{"formula": "lutetium nickel borocarbide (LuNi2B2C)", "sg": "I4/mmm, #139", "case": "r2SCAN structure", "xc": "LAK + Boltzmann transport with a constant mean free path", "remark": "not checked against measurements", "transverse orbital magnetoresistance Δρ/ρ (averaged over three axes, with field times mean free path at 100 T nm) [%]": 1.2, "transverse orbital magnetoresistance Δρ/ρ (averaged over three axes, with field times mean free path at 1000 T nm) [%]": 27, "longitudinal orbital magnetoresistance Δρ/ρ (averaged over three axes, with field times mean free path at 100 T nm) [%]": 0.65, "longitudinal orbital magnetoresistance Δρ/ρ (averaged over three axes, with field times mean free path at 1000 T nm) [%]": 17}
{"formula": "CdAuCa", "sg": "Pnma, #62", "case": "r2SCAN structure, axes b < a < c", "xc": "LAK + Boltzmann transport with a constant mean free path", "remark": "not checked against measurements", "transverse orbital magnetoresistance Δρ/ρ (averaged over three axes, with field times mean free path at 100 T nm) [%]": 3.1, "transverse orbital magnetoresistance Δρ/ρ (averaged over three axes, with field times mean free path at 1000 T nm) [%]": 57, "longitudinal orbital magnetoresistance Δρ/ρ (averaged over three axes, with field times mean free path at 100 T nm) [%]": 1.4, "longitudinal orbital magnetoresistance Δρ/ρ (averaged over three axes, with field times mean free path at 1000 T nm) [%]": 20}
{"formula": "Pt2YSi2", "sg": "P4/nmm, #129", "case": "r2SCAN structure", "xc": "r²SCAN+SOC + Boltzmann transport with a constant mean free path", "remark": "not checked against measurements", "transverse orbital magnetoresistance Δρ/ρ (averaged over three axes, with field times mean free path at 100 T nm) [%]": 1.9, "transverse orbital magnetoresistance Δρ/ρ (averaged over three axes, with field times mean free path at 1000 T nm) [%]": 50, "longitudinal orbital magnetoresistance Δρ/ρ (averaged over three axes, with field times mean free path at 100 T nm) [%]": 0.63, "longitudinal orbital magnetoresistance Δρ/ρ (averaged over three axes, with field times mean free path at 1000 T nm) [%]": 14}
{"formula": "In4Rh2Zr5", "sg": "Pbam, #55", "case": "r2SCAN structure, axes c < a < b", "xc": "r²SCAN+SOC + Boltzmann transport with a constant mean free path", "remark": "not checked against measurements", "transverse orbital magnetoresistance Δρ/ρ (averaged over three axes, with field times mean free path at 100 T nm) [%]": 5.7, "transverse orbital magnetoresistance Δρ/ρ (averaged over three axes, with field times mean free path at 1000 T nm) [%]": 170, "longitudinal orbital magnetoresistance Δρ/ρ (averaged over three axes, with field times mean free path at 100 T nm) [%]": 1.6, "longitudinal orbital magnetoresistance Δρ/ρ (averaged over three axes, with field times mean free path at 1000 T nm) [%]": 17}
{"formula": "RhAs", "sg": "Pnma", "case": "r2SCAN structure, axes b < a < c", "xc": "HSE06 + Boltzmann transport with a constant mean free path", "remark": "not checked against measurements", "transverse orbital magnetoresistance Δρ/ρ (averaged over three axes, with field times mean free path at 100 T nm) [%]": 1.6, "transverse orbital magnetoresistance Δρ/ρ (averaged over three axes, with field times mean free path at 1000 T nm) [%]": 48, "longitudinal orbital magnetoresistance Δρ/ρ (averaged over three axes, with field times mean free path at 100 T nm) [%]": 0.73, "longitudinal orbital magnetoresistance Δρ/ρ (averaged over three axes, with field times mean free path at 1000 T nm) [%]": 17}
{"formula": "Rh2Y3Si3", "sg": "Cmcm, #63", "case": "r2SCAN structure, axes a < b < c", "xc": "r²SCAN + Boltzmann transport with a constant mean free path", "remark": "not checked against measurements", "transverse orbital magnetoresistance Δρ/ρ (averaged over three axes, with field times mean free path at 100 T nm) [%]": 2.1, "transverse orbital magnetoresistance Δρ/ρ (averaged over three axes, with field times mean free path at 1000 T nm) [%]": 50, "longitudinal orbital magnetoresistance Δρ/ρ (averaged over three axes, with field times mean free path at 100 T nm) [%]": 0.83, "longitudinal orbital magnetoresistance Δρ/ρ (averaged over three axes, with field times mean free path at 1000 T nm) [%]": 11}
{"formula": "β-LiAl", "sg": "Fd-3m", "case": "r2SCAN structure", "xc": "PBEsol + Boltzmann transport with a constant mean free path", "remark": "not checked against measurements", "transverse orbital magnetoresistance Δρ/ρ (averaged over three axes, with field times mean free path at 100 T nm) [%]": 3.6, "transverse orbital magnetoresistance Δρ/ρ (averaged over three axes, with field times mean free path at 1000 T nm) [%]": 110, "longitudinal orbital magnetoresistance Δρ/ρ (averaged over three axes, with field times mean free path at 100 T nm) [%]": 1.7, "longitudinal orbital magnetoresistance Δρ/ρ (averaged over three axes, with field times mean free path at 1000 T nm) [%]": 37}
{"formula": "L12 Ru3Nb", "case": "r2SCAN structure", "xc": "HSE06 + Boltzmann transport with a constant mean free path", "remark": "not checked against measurements", "transverse orbital magnetoresistance Δρ/ρ (averaged over three axes, with field times mean free path at 100 T nm) [%]": 0.66, "transverse orbital magnetoresistance Δρ/ρ (averaged over three axes, with field times mean free path at 1000 T nm) [%]": 19, "longitudinal orbital magnetoresistance Δρ/ρ (averaged over three axes, with field times mean free path at 100 T nm) [%]": 0.32, "longitudinal orbital magnetoresistance Δρ/ρ (averaged over three axes, with field times mean free path at 1000 T nm) [%]": 5.6}
{"formula": "1212-type Cu2CaSr2TlO7", "case": "r2SCAN structure", "xc": "LAK + Boltzmann transport with a constant mean free path", "remark": "not checked against measurements", "transverse orbital magnetoresistance Δρ/ρ (averaged over three axes, with field times mean free path at 100 T nm) [%]": 0.80, "transverse orbital magnetoresistance Δρ/ρ (averaged over three axes, with field times mean free path at 1000 T nm) [%]": 37, "longitudinal orbital magnetoresistance Δρ/ρ (averaged over three axes, with field times mean free path at 100 T nm) [%]": 0.27, "longitudinal orbital magnetoresistance Δρ/ρ (averaged over three axes, with field times mean free path at 1000 T nm) [%]": 13}
{"formula": "LiGe", "sg": "I41/a", "case": "r2SCAN structure", "xc": "PBEsol + Boltzmann transport with a constant mean free path", "remark": "not checked against measurements", "transverse orbital magnetoresistance Δρ/ρ (averaged over three axes, with field times mean free path at 100 T nm) [%]": 3.3, "transverse orbital magnetoresistance Δρ/ρ (averaged over three axes, with field times mean free path at 1000 T nm) [%]": 120, "longitudinal orbital magnetoresistance Δρ/ρ (averaged over three axes, with field times mean free path at 100 T nm) [%]": 1.4, "longitudinal orbital magnetoresistance Δρ/ρ (averaged over three axes, with field times mean free path at 1000 T nm) [%]": 28}
{"formula": "antiperovskite AlSc3C", "sg": "Pm-3m, #221", "case": "r2SCAN structure", "xc": "r²SCAN + Boltzmann transport with a constant mean free path", "remark": "not checked against measurements; its Fermi surface is small, so slight doping could change this greatly", "transverse orbital magnetoresistance Δρ/ρ (averaged over three axes, with field times mean free path at 100 T nm) [%]": 4.7, "transverse orbital magnetoresistance Δρ/ρ (averaged over three axes, with field times mean free path at 1000 T nm) [%]": 160, "longitudinal orbital magnetoresistance Δρ/ρ (averaged over three axes, with field times mean free path at 100 T nm) [%]": 1.0, "longitudinal orbital magnetoresistance Δρ/ρ (averaged over three axes, with field times mean free path at 1000 T nm) [%]": 10}
{"formula": "ReBiO4", "sg": "Cmcm, #63", "case": "r2SCAN structure, axes a < c < b", "xc": "r²SCAN+SOC + Boltzmann transport with a constant mean free path", "remark": "not checked against measurements", "transverse orbital magnetoresistance Δρ/ρ (averaged over three axes, with field times mean free path at 100 T nm) [%]": 0.82, "transverse orbital magnetoresistance Δρ/ρ (averaged over three axes, with field times mean free path at 1000 T nm) [%]": 26, "longitudinal orbital magnetoresistance Δρ/ρ (averaged over three axes, with field times mean free path at 100 T nm) [%]": 0.31, "longitudinal orbital magnetoresistance Δρ/ρ (averaged over three axes, with field times mean free path at 1000 T nm) [%]": 6.8}
{"formula": "Al2YSi2", "sg": "P-3m1, #164", "case": "r2SCAN structure", "xc": "PBEsol + Boltzmann transport with a constant mean free path", "remark": "not checked against measurements", "transverse orbital magnetoresistance Δρ/ρ (averaged over three axes, with field times mean free path at 100 T nm) [%]": 0.81, "transverse orbital magnetoresistance Δρ/ρ (averaged over three axes, with field times mean free path at 1000 T nm) [%]": 30, "longitudinal orbital magnetoresistance Δρ/ρ (averaged over three axes, with field times mean free path at 100 T nm) [%]": 0.62, "longitudinal orbital magnetoresistance Δρ/ρ (averaged over three axes, with field times mean free path at 1000 T nm) [%]": 29}
{"formula": "NiAs-type BiRh", "case": "r2SCAN structure", "xc": "LAK + Boltzmann transport with a constant mean free path", "remark": "not checked against measurements; the lattice has imaginary phonons at 295 K in one or more functionals", "transverse orbital magnetoresistance Δρ/ρ (averaged over three axes, with field times mean free path at 100 T nm) [%]": 1.1, "transverse orbital magnetoresistance Δρ/ρ (averaged over three axes, with field times mean free path at 1000 T nm) [%]": 25, "longitudinal orbital magnetoresistance Δρ/ρ (averaged over three axes, with field times mean free path at 100 T nm) [%]": 0.80, "longitudinal orbital magnetoresistance Δρ/ρ (averaged over three axes, with field times mean free path at 1000 T nm) [%]": 13}
{"formula": "Pd2Y3Si3", "sg": "Cmcm, #63", "case": "r2SCAN structure, axes a < b < c", "xc": "r²SCAN+SOC + Boltzmann transport with a constant mean free path", "remark": "not checked against measurements", "transverse orbital magnetoresistance Δρ/ρ (averaged over three axes, with field times mean free path at 100 T nm) [%]": 2.6, "transverse orbital magnetoresistance Δρ/ρ (averaged over three axes, with field times mean free path at 1000 T nm) [%]": 88, "longitudinal orbital magnetoresistance Δρ/ρ (averaged over three axes, with field times mean free path at 100 T nm) [%]": 0.60, "longitudinal orbital magnetoresistance Δρ/ρ (averaged over three axes, with field times mean free path at 1000 T nm) [%]": 12}
{"formula": "CuS2", "sg": "Pa-3", "case": "r2SCAN structure", "xc": "HSE06 + Boltzmann transport with a constant mean free path", "remark": "not checked against measurements", "transverse orbital magnetoresistance Δρ/ρ (averaged over three axes, with field times mean free path at 100 T nm) [%]": 0.62, "transverse orbital magnetoresistance Δρ/ρ (averaged over three axes, with field times mean free path at 1000 T nm) [%]": 18, "longitudinal orbital magnetoresistance Δρ/ρ (averaged over three axes, with field times mean free path at 100 T nm) [%]": 0.18, "longitudinal orbital magnetoresistance Δρ/ρ (averaged over three axes, with field times mean free path at 1000 T nm) [%]": 2.7}
{"formula": "Bi2Pd2Ba", "sg": "P2_1/m, #11", "case": "r2SCAN structure, axes b < a < c", "xc": "PBEsol + Boltzmann transport with a constant mean free path", "remark": "not checked against measurements; without dispersion, so weakly bound layers or chains may lie too far apart", "transverse orbital magnetoresistance Δρ/ρ (averaged over three axes, with field times mean free path at 100 T nm) [%]": 3.2, "transverse orbital magnetoresistance Δρ/ρ (averaged over three axes, with field times mean free path at 1000 T nm) [%]": 61, "longitudinal orbital magnetoresistance Δρ/ρ (averaged over three axes, with field times mean free path at 100 T nm) [%]": 1.7, "longitudinal orbital magnetoresistance Δρ/ρ (averaged over three axes, with field times mean free path at 1000 T nm) [%]": 21}
{"formula": "L12 AgPt3", "sg": "Pm-3m, #221", "case": "r2SCAN structure", "xc": "LAK + Boltzmann transport with a constant mean free path", "remark": "not checked against measurements", "transverse orbital magnetoresistance Δρ/ρ (averaged over three axes, with field times mean free path at 100 T nm) [%]": 2.4, "transverse orbital magnetoresistance Δρ/ρ (averaged over three axes, with field times mean free path at 1000 T nm) [%]": 53, "longitudinal orbital magnetoresistance Δρ/ρ (averaged over three axes, with field times mean free path at 100 T nm) [%]": 1.0, "longitudinal orbital magnetoresistance Δρ/ρ (averaged over three axes, with field times mean free path at 1000 T nm) [%]": 19}
{"formula": "AuCu3-type ScIn3", "sg": "Pm-3m", "case": "r2SCAN structure", "xc": "HSE06 + Boltzmann transport with a constant mean free path", "remark": "not checked against measurements", "transverse orbital magnetoresistance Δρ/ρ (averaged over three axes, with field times mean free path at 100 T nm) [%]": 1.5, "transverse orbital magnetoresistance Δρ/ρ (averaged over three axes, with field times mean free path at 1000 T nm) [%]": 36, "longitudinal orbital magnetoresistance Δρ/ρ (averaged over three axes, with field times mean free path at 100 T nm) [%]": 1.2, "longitudinal orbital magnetoresistance Δρ/ρ (averaged over three axes, with field times mean free path at 1000 T nm) [%]": 21}
{"formula": "Heusler AlHfPd2", "sg": "Fm-3m, #225", "case": "r2SCAN structure", "xc": "HSE06 + Boltzmann transport with a constant mean free path", "remark": "not checked against measurements; the lattice has imaginary phonons at 295 K in one or more functionals", "transverse orbital magnetoresistance Δρ/ρ (averaged over three axes, with field times mean free path at 100 T nm) [%]": 1.4, "transverse orbital magnetoresistance Δρ/ρ (averaged over three axes, with field times mean free path at 1000 T nm) [%]": 41, "longitudinal orbital magnetoresistance Δρ/ρ (averaged over three axes, with field times mean free path at 100 T nm) [%]": 0.78, "longitudinal orbital magnetoresistance Δρ/ρ (averaged over three axes, with field times mean free path at 1000 T nm) [%]": 12}
{"formula": "NiAs-type PtSb", "sg": "P63/mmc", "case": "r2SCAN structure", "xc": "HSE06 + Boltzmann transport with a constant mean free path", "remark": "not checked against measurements", "transverse orbital magnetoresistance Δρ/ρ (averaged over three axes, with field times mean free path at 100 T nm) [%]": 1.7, "transverse orbital magnetoresistance Δρ/ρ (averaged over three axes, with field times mean free path at 1000 T nm) [%]": 38, "longitudinal orbital magnetoresistance Δρ/ρ (averaged over three axes, with field times mean free path at 100 T nm) [%]": 0.60, "longitudinal orbital magnetoresistance Δρ/ρ (averaged over three axes, with field times mean free path at 1000 T nm) [%]": 12}
{"formula": "D024 ZrPt3", "sg": "P63/mmc", "case": "r2SCAN structure", "xc": "PBEsol + Boltzmann transport with a constant mean free path", "remark": "not checked against measurements", "transverse orbital magnetoresistance Δρ/ρ (averaged over three axes, with field times mean free path at 100 T nm) [%]": 1.5, "transverse orbital magnetoresistance Δρ/ρ (averaged over three axes, with field times mean free path at 1000 T nm) [%]": 66, "longitudinal orbital magnetoresistance Δρ/ρ (averaged over three axes, with field times mean free path at 100 T nm) [%]": 0.33, "longitudinal orbital magnetoresistance Δρ/ρ (averaged over three axes, with field times mean free path at 1000 T nm) [%]": 6.0}
{"formula": "sodium zinc antimonide (NaZnSb)", "sg": "P4/nmm, #129", "case": "r2SCAN structure", "xc": "r²SCAN + Boltzmann transport with a constant mean free path", "remark": "not checked against measurements; it has a gap, or nearly one, in some functional, so may be no metal", "transverse orbital magnetoresistance Δρ/ρ (averaged over three axes, with field times mean free path at 100 T nm) [%]": 7.1, "transverse orbital magnetoresistance Δρ/ρ (averaged over three axes, with field times mean free path at 1000 T nm) [%]": 160, "longitudinal orbital magnetoresistance Δρ/ρ (averaged over three axes, with field times mean free path at 100 T nm) [%]": 2.4, "longitudinal orbital magnetoresistance Δρ/ρ (averaged over three axes, with field times mean free path at 1000 T nm) [%]": 14}
{"formula": "1T-Nb2CS2", "sg": "P-3m1, #164", "case": "r2SCAN structure", "xc": "r²SCAN + Boltzmann transport with a constant mean free path", "remark": "not checked against measurements; without dispersion, so weakly bound layers or chains may lie too far apart", "transverse orbital magnetoresistance Δρ/ρ (averaged over three axes, with field times mean free path at 100 T nm) [%]": 1.6, "transverse orbital magnetoresistance Δρ/ρ (averaged over three axes, with field times mean free path at 1000 T nm) [%]": 55, "longitudinal orbital magnetoresistance Δρ/ρ (averaged over three axes, with field times mean free path at 100 T nm) [%]": 1.1, "longitudinal orbital magnetoresistance Δρ/ρ (averaged over three axes, with field times mean free path at 1000 T nm) [%]": 18}
{"formula": "hexagonal close-packed ruthenium", "case": "r2SCAN structure", "xc": "r²SCAN + Boltzmann transport with a constant mean free path", "remark": "not checked against measurements", "transverse orbital magnetoresistance Δρ/ρ (averaged over three axes, with field times mean free path at 100 T nm) [%]": 0.43, "transverse orbital magnetoresistance Δρ/ρ (averaged over three axes, with field times mean free path at 1000 T nm) [%]": 15, "longitudinal orbital magnetoresistance Δρ/ρ (averaged over three axes, with field times mean free path at 100 T nm) [%]": 0.096, "longitudinal orbital magnetoresistance Δρ/ρ (averaged over three axes, with field times mean free path at 1000 T nm) [%]": 2.9}
{"formula": "ScBe5", "sg": "P6/mmm", "case": "r2SCAN structure", "xc": "PBEsol + Boltzmann transport with a constant mean free path", "remark": "not checked against measurements", "transverse orbital magnetoresistance Δρ/ρ (averaged over three axes, with field times mean free path at 100 T nm) [%]": 1.6, "transverse orbital magnetoresistance Δρ/ρ (averaged over three axes, with field times mean free path at 1000 T nm) [%]": 34, "longitudinal orbital magnetoresistance Δρ/ρ (averaged over three axes, with field times mean free path at 100 T nm) [%]": 0.63, "longitudinal orbital magnetoresistance Δρ/ρ (averaged over three axes, with field times mean free path at 1000 T nm) [%]": 15}
{"formula": "Bi4I", "sg": "C2/m, #12", "case": "r2SCAN structure, axes b < c < a", "xc": "HSE06 + Boltzmann transport with a constant mean free path", "remark": "not checked against measurements; without dispersion, so weakly bound layers or chains may lie too far apart", "transverse orbital magnetoresistance Δρ/ρ (averaged over three axes, with field times mean free path at 100 T nm) [%]": 4.5, "transverse orbital magnetoresistance Δρ/ρ (averaged over three axes, with field times mean free path at 1000 T nm) [%]": 98, "longitudinal orbital magnetoresistance Δρ/ρ (averaged over three axes, with field times mean free path at 100 T nm) [%]": 3.0, "longitudinal orbital magnetoresistance Δρ/ρ (averaged over three axes, with field times mean free path at 1000 T nm) [%]": 54}
{"formula": "B20 RhSi", "sg": "P213", "case": "r2SCAN structure", "xc": "HSE06 + Boltzmann transport with a constant mean free path", "remark": "not checked against measurements", "transverse orbital magnetoresistance Δρ/ρ (averaged over three axes, with field times mean free path at 100 T nm) [%]": 1.8, "transverse orbital magnetoresistance Δρ/ρ (averaged over three axes, with field times mean free path at 1000 T nm) [%]": 69, "longitudinal orbital magnetoresistance Δρ/ρ (averaged over three axes, with field times mean free path at 100 T nm) [%]": 0.36, "longitudinal orbital magnetoresistance Δρ/ρ (averaged over three axes, with field times mean free path at 1000 T nm) [%]": 5.5}
{"formula": "PbPdLa", "sg": "P-62m, #189", "case": "r2SCAN structure", "xc": "PBEsol + Boltzmann transport with a constant mean free path", "remark": "not checked against measurements", "transverse orbital magnetoresistance Δρ/ρ (averaged over three axes, with field times mean free path at 100 T nm) [%]": 1.0, "transverse orbital magnetoresistance Δρ/ρ (averaged over three axes, with field times mean free path at 1000 T nm) [%]": 48, "longitudinal orbital magnetoresistance Δρ/ρ (averaged over three axes, with field times mean free path at 100 T nm) [%]": 0.16, "longitudinal orbital magnetoresistance Δρ/ρ (averaged over three axes, with field times mean free path at 1000 T nm) [%]": 2.9}
{"formula": "MnP-type platinum silicide", "case": "r2SCAN structure, axes b < a < c", "xc": "r²SCAN + Boltzmann transport with a constant mean free path", "remark": "not checked against measurements; the lattice has imaginary phonons at 295 K in one or more functionals", "transverse orbital magnetoresistance Δρ/ρ (averaged over three axes, with field times mean free path at 100 T nm) [%]": 1.4, "transverse orbital magnetoresistance Δρ/ρ (averaged over three axes, with field times mean free path at 1000 T nm) [%]": 33, "longitudinal orbital magnetoresistance Δρ/ρ (averaged over three axes, with field times mean free path at 100 T nm) [%]": 0.48, "longitudinal orbital magnetoresistance Δρ/ρ (averaged over three axes, with field times mean free path at 1000 T nm) [%]": 9.9}
{"formula": "SnAuY", "sg": "P6_3mc, #186", "case": "r2SCAN structure", "xc": "LAK + Boltzmann transport with a constant mean free path", "remark": "not checked against measurements", "transverse orbital magnetoresistance Δρ/ρ (averaged over three axes, with field times mean free path at 100 T nm) [%]": 1.8, "transverse orbital magnetoresistance Δρ/ρ (averaged over three axes, with field times mean free path at 1000 T nm) [%]": 110, "longitudinal orbital magnetoresistance Δρ/ρ (averaged over three axes, with field times mean free path at 100 T nm) [%]": 0.30, "longitudinal orbital magnetoresistance Δρ/ρ (averaged over three axes, with field times mean free path at 1000 T nm) [%]": 8.5}
{"formula": "Ir3Zr5", "sg": "P6_3/mcm, #193", "case": "r2SCAN structure", "xc": "PBEsol + Boltzmann transport with a constant mean free path", "remark": "not checked against measurements", "transverse orbital magnetoresistance Δρ/ρ (averaged over three axes, with field times mean free path at 100 T nm) [%]": 5.4, "transverse orbital magnetoresistance Δρ/ρ (averaged over three axes, with field times mean free path at 1000 T nm) [%]": 97, "longitudinal orbital magnetoresistance Δρ/ρ (averaged over three axes, with field times mean free path at 100 T nm) [%]": 3.0, "longitudinal orbital magnetoresistance Δρ/ρ (averaged over three axes, with field times mean free path at 1000 T nm) [%]": 37}